At the r2SCAN meta-GGA level, an O atom (bonded to 2 Ga and 1 Zn; 3.30 Å from the defect) at an O vacancy holding one H (charge -1; as H on metal; the missing O was bonded to 1 In, 1 Ga and 1 Zn; nearest metals Ga at 1.8 Å, Zn at 2.5 Å, In at 2.6 Å, Zn at 3.0 Å and In at 3.5 Å) in In-Ga-Zn oxide (amorphous, 4:2:3 metal atomic ratio) (remark: not checked against measurements; a learned potential made the glass; it may ionize in a larger cell; metals trap two of the electrons, and in HSE06 such forms are almost never as stable as charge +1; without the cell's charged background, about 0.2 eV higher per unit of positive charge; with the core hole its sign may differ) shows an initial-state oxygen 1s core-electron binding energy minus its mean value in the film without defects of -0.03 eV and an initial-state chemical shift of the O 1s XPS binding energy from the same atom's defect-free value of -0.08 eV. At the r2SCAN meta-GGA level, an O atom (bonded to 2 Ga and 1 Zn; 2.54 Å from the defect) at interstitial H (charge -1; as H on metal; nearest metals Ga at 1.7 Å, Ga at 1.8 Å, Ga at 2.7 Å, Ga at 2.9 Å and Zn at 3.2 Å) in amorphous In-Ga-Zn oxide (In:Ga:Zn = 1:4:1) (remark: not checked against measurements; a learned potential made the glass; usually not the lowest form at this charge; without the cell's charged background, about 0.2 eV higher per unit of positive charge; with the core hole its sign may differ) shows an initial-state oxygen 1s core-electron binding energy minus its mean value in the film without defects of -0.24 eV and an initial-state chemical shift of the O 1s XPS binding energy from the same atom's defect-free value of -0.28 eV. At the r2SCAN meta-GGA level, an O atom (bonded to 2 Ga and 1 Zn; 3.57 Å from the defect) at an O vacancy holding two H (charge +2; as one H on metal and a hydroxyl; the missing O was bonded to 3 Ga; nearest metals Ga at 1.9 Å, Ga at 2.0 Å, Ga at 2.1 Å, Zn at 3.0 Å and Ga at 3.1 Å) in amorphous Ga-Zn oxide (Ga:Zn = 5:1) (remark: not checked against measurements; a learned potential made the glass; without the cell's charged background, about 0.2 eV higher per unit of positive charge; with the core hole its sign may differ) shows an initial-state oxygen 1s core-electron binding energy minus its mean value in the film without defects of 0.35 eV and an initial-state chemical shift of the O 1s XPS binding energy from the same atom's defect-free value of -0.01 eV. According to r2SCAN meta-GGA, an O atom (bonded to 1 Ga and 3 Zn; 2.75 Å from the defect) at an O vacancy (charge 0; the missing O was bonded to 2 Ga and 1 Zn; nearest metals Zn at 1.5 Å, Ga at 1.8 Å, Ga at 2.1 Å, Zn at 3.1 Å and Zn at 3.3 Å) in In-Ga-Zn oxide (amorphous, 1:1:2 metal atomic ratio) (remark: not checked against measurements; a learned potential made the glass; includes a lasting rearrangement of the glass; with the core hole its sign may differ) has an initial-state oxygen 1s core-electron binding energy minus its mean value in the film without defects of 0.45 eV and an initial-state chemical shift of the O 1s XPS binding energy from the same atom's defect-free value of -0.12 eV. According to r2SCAN meta-GGA, an O atom (bonded to 2 In and 1 Ga; to 3 In and 1 Ga without the defect; 2.56 Å from the defect) at an O vacancy holding one H (charge +1; as H on metal; the missing O was bonded to 4 In; nearest metals In at 2.0 Å, In at 2.5 Å, In at 2.6 Å, In at 3.4 Å and In at 4.2 Å) in In-Ga-Zn oxide (amorphous, 10:1:1 metal atomic ratio) (remark: not checked against measurements; a learned potential made the glass; without the cell's charged background, about 0.2 eV higher per unit of positive charge; with the core hole its sign may differ) has an initial-state oxygen 1s core-electron binding energy minus its mean value in the film without defects of -0.25 eV and an initial-state chemical shift of the O 1s XPS binding energy from the same atom's defect-free value of -0.20 eV. According to r2SCAN meta-GGA, an O atom (bonded to 5 In; 3.56 Å from the defect) at an O vacancy (charge 0; the missing O was bonded to 3 In and 1 Ga; nearest metals Ga at 1.6 Å, In at 2.1 Å, In at 2.3 Å, In at 2.6 Å and In at 3.2 Å) in indium gallium oxide (amorphous, 1 In per 1 Ga) (remark: not checked against measurements; a learned potential made the glass; with the core hole its sign may differ) has an initial-state oxygen 1s core-electron binding energy minus its mean value in the film without defects of 0.16 eV and an initial-state chemical shift of the O 1s XPS binding energy from the same atom's defect-free value of -0.04 eV. At the r2SCAN meta-GGA level, an O atom (bonded to 2 In and 2 Ga; 2.41 Å from the defect) at an O vacancy (charge +2; the missing O was bonded to 1 In and 2 Ga; nearest metals Ga at 1.8 Å, In at 2.1 Å, Ga at 2.6 Å, Ga at 3.2 Å and In at 3.3 Å) in indium gallium oxide (amorphous, 1 In per 2 Ga) (remark: not checked against measurements; a learned potential made the glass; includes a lasting rearrangement of the glass; without the cell's charged background, about 0.2 eV higher per unit of positive charge; with the core hole its sign may differ) shows an initial-state oxygen 1s core-electron binding energy minus its mean value in the film without defects of 1.03 eV and an initial-state chemical shift of the O 1s XPS binding energy from the same atom's defect-free value of 0.65 eV. At the r2SCAN meta-GGA level, an O atom (bonded to 2 In and 1 Ga; 3.32 Å from the defect) at an O vacancy with one H 3.6 Å away (charge -1; as H on metal; the missing O was bonded to 3 In and 1 Ga; the metals nearest to the vacant site are Ga at 1.3 Å, In at 1.7 Å, In at 2.6 Å, In at 2.6 Å and In at 3.7 Å) in indium gallium oxide (amorphous, 3 In per 1 Ga) (remark: not checked against measurements; a learned potential made the glass; metals trap two of the electrons, and in HSE06 such forms are almost never as stable as charge +1; without the cell's charged background, about 0.2 eV higher per unit of positive charge; with the core hole its sign may differ) shows an initial-state oxygen 1s core-electron binding energy minus its mean value in the film without defects of -0.28 eV and an initial-state chemical shift of the O 1s XPS binding energy from the same atom's defect-free value of 0.04 eV.